Simulation summary

crystal	space group	case	method	remark	result
V3Te	Pm-3n	-	MS0	-	average DOS within approximately ±0.4 eV of the Fermi level 0.613 states/eV per atom
tetragonal Ni3PtY2Si4	#115	-	optB88-vdW	-	average DOS within approximately ±0.4 eV of the Fermi level 0.471 states/eV per atom
Hf4VC5	I4/mmm	neutral V-on-Hf antisite (site 1 of 2), 50-atom cell	DFT-HSE06	-	average DOS within approximately ±0.4 eV of the Fermi level 0.149 states/eV per atom
tetragonal NiIr2Zr	#123	Ag_Ni defect, 1 in 8	DFT-r2SCAN	-	average DOS within approximately ±0.4 eV of the Fermi level 0.747 states/eV per atom
hexagonal AlTi4C2S	#187	neutral V_Ti defect (site 1 of 2), 32-atom cell	DFT-HSE06	-	average DOS within approximately ±0.4 eV of the Fermi level 0.286 states/eV per atom
tetragonal Al6NiIrRu4	#99	-	HSEsol	-	average DOS within approximately ±0.4 eV of the Fermi level 0.384 states/eV per atom
tetragonal ordered SrAu2Ga0.5Al1.5	#115	neutral V_Sr defect, 30-atom cell	DFT-r2SCAN	-	average DOS within approximately ±0.4 eV of the Fermi level 0.450 states/eV per atom
La3Ir2	R-3	Ba substituting for La (14-fold site), 1 in 18	optB88-vdW	-	average DOS within approximately ±0.4 eV of the Fermi level 0.772 states/eV per atom
Sr2Ni2As2N	C2/m	Ge substituting for As, 1 in 8	DFT-HSE06	-	average DOS within approximately ±0.4 eV of the Fermi level 0.390 states/eV per atom
orthorhombic SnZnMg	#36	Ga_Zn defect, 1 in 8	DFT-r2SCAN	-	average DOS within approximately ±0.4 eV of the Fermi level 0.259 states/eV per atom
monoclinic Ga13Cu10Sc2Si	#8	-	DFT (LDA)	-	average DOS within approximately ±0.4 eV of the Fermi level 0.271 states/eV per atom
L10 RhV	-	Nb_Rh defect, 1 in 16	r2SCAN+rVV10+SOC	-	average DOS within approximately ±0.4 eV of the Fermi level 0.939 states/eV per atom
hexagonal Al2Fe3Ge	#194	Ru_Fe defect, 1 in 18	MS-PBEl	-	average DOS within approximately ±0.4 eV of the Fermi level 0.422 states/eV per atom; spin polarization around the Fermi energy -37.35 %; total spin moment per cell 29.28 μB; largest local magnetic moment (spin contribution) 1.944 μB
tetragonal ZnPt7Si2	#139	neutral Si_i defect, 30-atom cell	DFT-HSE06	-	average DOS within approximately ±0.4 eV of the Fermi level 0.273 states/eV per atom
rhombohedral PdTe	#166	As_Te defect, 1 in 14	SOGGA	-	average DOS within approximately ±0.4 eV of the Fermi level 0.502 states/eV per atom
tetragonal AcLa	#123	-	LDA (VWN)	-	average DOS within approximately ±0.4 eV of the Fermi level 1.735 states/eV per atom
orthorhombic ordered Hf0.75Zr0.25Ru	#47	neutral Zr_Ru defect (next to 4 Hf and 4 Zr), 32-atom cell	OFR2	-	average DOS within approximately ±0.4 eV of the Fermi level 0.433 states/eV per atom
ScAg2In	Fm-3m	Au substituting for Ag, 1 in 16	mBEEF	-	average DOS within approximately ±0.4 eV of the Fermi level 0.371 states/eV per atom
Mg4La2IrRh	Amm2	Ca substituting for Mg (next to 2 Ir, 5 La, 4 Mg and 1 Rh), 1 in 12	vdW-DF-C09	-	average DOS within approximately ±0.4 eV of the Fermi level 0.651 states/eV per atom
Ba2CuO3	Immm	P substituting for Cu, 20% P	DFT-r2SCAN	doubtful: the average over energy may be far from the value at the Fermi level itself, and can even change the other way	average DOS within approximately ±0.4 eV of the Fermi level 0.125 states/eV per atom
tetragonal GaIr2Ca2Si	#99	-	DFT-PBEsol	-	average DOS within approximately ±0.4 eV of the Fermi level 0.423 states/eV per atom
tetragonal MnCrMg6O8	#123	neutral V_Mg defect (site 1 of 3), 32-atom cell	DFT-PBEsol	-	average DOS within approximately ±0.4 eV of the Fermi level 0.072 states/eV per atom; spin polarization around the Fermi energy 97.64 %; total spin moment per cell 16 μB; largest local magnetic moment (spin contribution) 4.003 μB
tetragonal Ca4Sr4Ba	#139	-	r2SCAN+SOC	-	average DOS within approximately ±0.4 eV of the Fermi level 1.202 states/eV per atom
hexagonal InTa4C3	#194	-	DFT-HSE06	-	average DOS within approximately ±0.4 eV of the Fermi level 0.234 states/eV per atom
Sr2Pd4Zn3Al	P-4m2	Tl substituting for Al, 1 in 4	optB88-vdW	-	average DOS within approximately ±0.4 eV of the Fermi level 0.419 states/eV per atom
LaCo5P3	Cmcm	-	DFT-PBEsol	-	average DOS within approximately ±0.4 eV of the Fermi level 0.728 states/eV per atom
MnRuP4	P2/m	-	SCAN	-	average DOS within approximately ±0.4 eV of the Fermi level 0.256 states/eV per atom; spin polarization around the Fermi energy -87.93 %; largest local magnetic moment (spin contribution) 1.218 μB
trigonal Al9CoMoNb	#149	Ag_Al defect (site 3 of 4), 1 in 27	HSE03	-	average DOS within approximately ±0.4 eV of the Fermi level 0.502 states/eV per atom
In4N2PAs	P1	-	HSE12s	-	average DOS within approximately ±0.4 eV of the Fermi level 0.093 states/eV per atom
tetragonal Ti4Hf3N7	#107	-	HSE12s	-	average DOS within approximately ±0.4 eV of the Fermi level 0.318 states/eV per atom
cubic CuPt7	#225	Fe_Cu defect, 1 in 4	DFT-HSE06	doubtful	average DOS within approximately ±0.4 eV of the Fermi level 0.641 states/eV per atom; total spin moment per cell 15.81 μB
Hf3Zr3NiSb2	P31m	neutral H interstitial, 27-atom cell	DFT-HSE06	-	average DOS within approximately ±0.4 eV of the Fermi level 0.451 states/eV per atom